HgSnS2 (space group No. 123) by LDA => heat of formation -0.38 eV atom⁻¹
KGd2CuS4 (space group No. 63) by PBE+U => heat of formation -1.89 eV atom⁻¹
LiSbSe2 (space group No. 156) by MACE-MPA-0 (machine-learned potential) => heat of formation -0.54 eV atom⁻¹
Ba2SiNbS6 (space group No. 164) by MACE-MPA-0 (machine-learned potential) => heat of formation -1.24 eV atom⁻¹